First-principles data

Calculations on GaAs subjected to +0.3% strain with Ge impurities at a density of 2×10¹³ cm⁻³ with effective-mass theory with HSE06 parameters and dopant level (remark: the next with an even envelope) yield a ΔE to the next level of 13.0 meV. Calculations on InP with 1×10¹³ cm⁻³ Cd at +0.6% strain with effective-mass theory with HSE06 parameters and dopant level (remark: the next with an even envelope) yield a ΔE to the next level of 29.0 meV.